Calculated properties

When Zr4C2SbTe (P-6m2) is calculated with DFT (r2SCAN), the interband ε2 (0.5 eV) is 43, the interband ε2 (0.75 eV) is 45, the interband ε2 (1 eV) is 33, the interband ε2 (1.25 eV) is 26, the interband ε2 (1.5 eV) is 23 and the interband ε2 (2 eV) is 13. When Sc4ZnGa (P21/m, monoclinic) is calculated with DFT (r2SCAN), the interband ε2 (0.5 eV) is 40, the interband ε2 (0.75 eV) is 34, the interband ε2 (1 eV) is 35, the interband ε2 (1.25 eV) is 34, the interband ε2 (1.5 eV) is 25 and the interband ε2 (2 eV) is 17. When Sc5Ag4Ga (P4/mmm) is calculated with DFT (r2SCAN), the interband ε2 (3 eV) is 9.1 and the interband ε2 (5 eV) is 7.3. When Ca2Si3 (Cmcm, orthorhombic) is calculated with DFT (r2SCAN), the interband ε2 (0.5 eV) is 43, the interband ε2 (0.75 eV) is 32, the interband ε2 (1 eV) is 30, the interband ε2 (1.25 eV) is 23, the interband ε2 (1.5 eV) is 12 and the interband ε2 (2 eV) is 5.0. When NbTcSi (P-62m) is calculated with DFT (r2SCAN), the interband ε2 (3 eV) is 29 and the interband ε2 (5 eV) is 11. When Nb5Cu (Cmmm, orthorhombic) is calculated with DFT (r2SCAN), the interband ε2 (3 eV) is 18 and the interband ε2 (5 eV) is 14. We ran DFT (r2SCAN) on Mg3HfIr4 (P4/mmm, tetragonal) and found that its interband ε2 (3 eV) is 11 and its interband ε2 (5 eV) is 10. We ran DFT (r2SCAN) on Sn4SbAs5 (I4/mmm) and found that its interband ε2 (3 eV) is 11 and its interband ε2 (5 eV) is 1.8. When BaMg2Pt2 (I4/mmm, tetragonal) is calculated with DFT (r2SCAN), the interband ε2 (0.5 eV) is 52, the interband ε2 (0.75 eV) is 36, the interband ε2 (1 eV) is 34, the interband ε2 (1.25 eV) is 17, the interband ε2 (1.5 eV) is 10 and the interband ε2 (2 eV) is 11. When BaZnIn3 (I-4m2, tetragonal) is calculated with DFT (r2SCAN), the interband ε2 (3 eV) is 14 and the interband ε2 (5 eV) is 4.3. When BaAu4Al (C2/m, monoclinic) is calculated with DFT (r2SCAN), the interband ε2 (0.5 eV) is 63, the interband ε2 (0.75 eV) is 52, the interband ε2 (1 eV) is 38, the interband ε2 (1.25 eV) is 29, the interband ε2 (1.5 eV) is 24 and the interband ε2 (2 eV) is 16. When CaAgSn2 (Cmcm, orthorhombic) is calculated with DFT (r2SCAN), the interband ε2 (0.5 eV) is 43, the interband ε2 (0.75 eV) is 33, the interband ε2 (1 eV) is 32, the interband ε2 (1.25 eV) is 23, the interband ε2 (1.5 eV) is 18 and the interband ε2 (2 eV) is 18. We ran DFT (r2SCAN) on Ti4ZnSnC2 (P-6m2, hexagonal) and found that its interband ε2 (0.5 eV) is 46, its interband ε2 (0.75 eV) is 44, its interband ε2 (1 eV) is 47, its interband ε2 (1.25 eV) is 27, its interband ε2 (1.5 eV) is 19 and its interband ε2 (2 eV) is 16. We ran DFT (r2SCAN) on ordered ScMg0.2Zn0.8 (P4/mmm, tetragonal) and found that its interband ε2 (3 eV) is 9.9 and its interband ε2 (5 eV) is 7.7. We ran DFT (r2SCAN) on Hf3Ru2Pt (P4/mmm, tetragonal) and found that its interband ε2 (0.5 eV) is 57, its interband ε2 (0.75 eV) is 36, its interband ε2 (1 eV) is 25, its interband ε2 (1.25 eV) is 24, its interband ε2 (1.5 eV) is 18 and its interband ε2 (2 eV) is 15. When ordered HgTe0.5S0.5 (I-42d, tetragonal) is calculated with r²SCAN+rVV10, the interband ε2 (0.5 eV) is 4.1, the interband ε2 (0.75 eV) is 3.9, the interband ε2 (1 eV) is 3.8, the interband ε2 (1.25 eV) is 4.0, the interband ε2 (1.5 eV) is 4.4 and the interband ε2 (2 eV) is 8.2. When omega-phase Zr is calculated with DFT (r2SCAN), the interband ε2 (0.5 eV) is 61, the interband ε2 (0.75 eV) is 50, the interband ε2 (1 eV) is 39, the interband ε2 (1.25 eV) is 34, the interband ε2 (1.5 eV) is 29 and the interband ε2 (2 eV) is 26. We ran DFT (r2SCAN) on PtCuAg2 (P4mm) and found that its interband ε2 (0.5 eV) is 39, its interband ε2 (0.75 eV) is 29, its interband ε2 (1 eV) is 22, its interband ε2 (1.25 eV) is 19, its interband ε2 (1.5 eV) is 18 and its interband ε2 (2 eV) is 16. When PdPtAl3 (P3m1, trigonal) is calculated with DFT (r2SCAN), the interband ε2 (3 eV) is 9.9 and the interband ε2 (5 eV) is 8.3. When Sr2Ni3Zn2 (C2/m, monoclinic) is calculated with DFT (r2SCAN), the interband ε2 (3 eV) is 8.3 and the interband ε2 (5 eV) is 3.0. When Zr2SiSb3 (P-4m2, tetragonal) is calculated with DFT (r2SCAN), the interband ε2 (0.5 eV) is 27, the interband ε2 (0.75 eV) is 18, the interband ε2 (1 eV) is 18, the interband ε2 (1.25 eV) is 15, the interband ε2 (1.5 eV) is 15 and the interband ε2 (2 eV) is 27. We ran DFT (r2SCAN) on YPdAs (P63mc, hexagonal) and found that its interband ε2 (0.5 eV) is 12, its interband ε2 (0.75 eV) is 2.7, its interband ε2 (1 eV) is 1.9, its interband ε2 (1.25 eV) is 3.3, its interband ε2 (1.5 eV) is 9.5 and its interband ε2 (2 eV) is 27. When Mg2Rh2Ga (P4/mbm, tetragonal) is calculated with DFT (r2SCAN), the interband ε2 (0.5 eV) is 8.4, the interband ε2 (0.75 eV) is 7.4, the interband ε2 (1 eV) is 8.3, the interband ε2 (1.25 eV) is 14, the interband ε2 (1.5 eV) is 27 and the interband ε2 (2 eV) is 13. When Zn2InSn2 (P4/mbm, tetragonal) is calculated with DFT (r2SCAN), the interband ε2 (3 eV) is 6.3 and the interband ε2 (5 eV) is 1.3.